DFT results

## hexagonal close-packed Re, r2SCAN structure
r2SCAN with spin–orbit coupling + Boltzmann transport with a constant relaxation time results
remark: the same calculation in r2SCAN missed its lab check on Hall coefficients for a constant mean free path; the lattice has imaginary phonons at 295 K in one or more functionals
ordinary weak-field Hall coefficient at 295 K (negative if electron-like) (field along a): 2.84 ×10⁻¹⁰ m³/C
ordinary weak-field Hall coefficient at 295 K (negative if electron-like) (field along c): 2.48 ×10⁻¹⁰ m³/C
ordinary weak-field Hall coefficient at 295 K (negative if electron-like) (averaged over directions): 2.72 ×10⁻¹⁰ m³/C

## bare Cu(111), reaction C6H6N* + H2 → aniline + H* at a full inhibitor layer of aniline (bound by aniline → C6H6N* + ½ H2; 5.4 per nm²), 1.48 nm² cell
optB88-vdW//r2SCAN+rVV10 results
remark: r2SCAN+rVV10 missed its lab check on layers' densities and losses; a higher saddle may lie on the way
transition-state energy (relative to the separated reactants): 0.62 eV
largest barrier from a minimum on the path itself: 0.39 eV

## hydrogenated amorphous silicon nitride (SiN:H) with 20% H (modelled as Si44N62H26), one Kr atom, at one cell's bottleneck, in a ring of 6 Si and 6 N atoms, centred 0.92 Å from the nearest atom of the undisturbed glass, closest contact Kr to H 2.26 Å
r2SCAN on r2SCAN+rVV10 geometries results
remark: not checked against measurements; the glass is a bond-switching model
barrier to permeation (highest point of the easiest path through the glass, relative to the free gas): 5.50 eV
barrier to diffusion (highest point of the easiest path through the glass, relative to the lowest site): 5.62 eV

## otherwise bare AlN(0001) with a 2x2 array of Al adatoms, reaction H2(g) → H* + H* (dissociative adsorption; H goes to the Al rest atom and H to the Al adatom) at an adatom and the nearest rest atom (bare Al and bare Al), 1.00 nm² cell
r2SCAN+rVV10 results
change in the cell's outward dipole (at the transition state, from the surface before the step): 0.06 e Å
change in the cell's outward dipole (with the products adsorbed, from the surface before the step): 0.02 e Å

## PtCl2(CO)2 + Al(CH3)3 → Pt(CH3)Cl(CO)2 + Al(CH3)2Cl (gas-phase ligand exchange)
ωB97X-D3(BJ) results
Pt-Cl distance (reacting bond in the first reactant): 2.28 Å
Pt-Cl Mayer bond order (reacting bond in the first reactant): 0.81
Hirshfeld charge on the Pt in the first reactant: 0.33 e
Al-C distance (reacting bond in the second reactant): 1.96 Å
Al-C Mayer bond order (reacting bond in the second reactant): 1.05
Hirshfeld charge on the Al in the second reactant: 0.59 e

## gas-phase reaction Ta(NtBu)H(NEt2)2 → Ta(NtBu)(NEt2) + HNEt2
transition-state theory on ωB97M-V//PBE0-D3(BJ) results
remark: not checked against measurements; the saddle lies below the separated products
log10 of the high-pressure rate constant in s⁻¹ (200 °C): -16.9
log10 of the high-pressure rate constant in s⁻¹ (300 °C): -10.4
log10 of the high-pressure rate constant in s⁻¹ (400 °C): -6.3

## CH3C(C)CH* on CN-precovered Ru(0001), 2.0 CN nm⁻², 1.02 nm² cell
optB88-vdW//rev-vdW-DF2 results
remark: the same calculation in rev-vdW-DF2 missed its lab check on clean surfaces
formation energy (against CH4(g) and H2(g)): 3.02 eV
change in adsorption energy from the clean surface (positive if weaker): 0.01 eV

## C (space group Fd-3m), slip by 1/2[1-10] on the (111) plane, in the shuffle set, with 10×10²⁰ free holes per cm³
DFT-r2SCAN results
remark: not checked against measurements
unstable stacking fault energy (also relaxed sideways): 8620 mJ/m²
fraction of the slip at the energy's maximum (also relaxed sideways): 0.5